formula	space group	functional	average volume per atom [Å^3/atom]
La4Cs4Se3STe4	R3m, no. 160	PET-OMAD-S (machine-learned potential)	38
Nb2V3Tl	Amm2, no. 38	HSE06	16